Calculated properties

formula  symmetry  case  measured  method  remark  result
Ba3Pt7Au8  Cmmm  neutral Pt vacancy, Pt-rich  -  DFT-r2SCAN  -  formation energy 1.1 eV
CsW9N12  P-62m  -  -  DFT-r2SCAN  -  K0 134 GPa
Nb3Co3CuInSn2  Imm2  (101) surface, no spin  -  DFT-r2SCAN  may be polar  surface energy γ 2.0 J m⁻²
HfZr3Si5Se (010) surface  Cmcm  -  -  DFT-r2SCAN  -  surface energy γ 0.3 J m⁻²
KMg3AsTe2  P63/mmc  -  -  DFT-HSE06  -  theoretical band gap 2.6 eV
CuMg2N2  I4/mmm  neutral magnesium vacancy, Mg-rich limit  -  r2SCAN+rVV10  -  formation energy 3.9 eV
SrTa4O11  P6322  no spin  -  DFT-r2SCAN  -  D_calc 7.81 g/cc; cohesive energy per atom 7.28 eV atom⁻¹
ZnSO4·H2O  C2/c  -  formation enthalpy = -310.6 kcal/mol for ZnSO4(H2O) (298 K)  DFT-r2SCAN  -  E_form -1.4 eV atom⁻¹
ScInI6  P-31m  -  -  DFT-r2SCAN  -  K0 7 GPa
Rb2SrTaO3F3  R3m  -  -  DFT-HSE06  -  theoretical smallest direct gap 6.33 eV
Cs2Sn2W3O12  P213  -  -  DFT-r2SCAN  -  magnetization M 0.0 μB per atom
CaLaGa3O7  Cmm2  -  -  DFT-HSE06  -  theoretical smallest direct gap 4.99 eV